Calculated properties

An O atom (bonded to 1 In and 2 Ga at 1.88 to 2.11 Å) in low-density non-crystalline InGaZnO4 (mass density 5.53 g/cm³) (quenched structure 3, no defects) was studied in r2SCAN (remark: such values missed their lab check; a learned potential made the glass), where its quadrupole coupling C_Q of ¹⁷O equals 6.09 MHz and its field-gradient asymmetry η equals 0.21.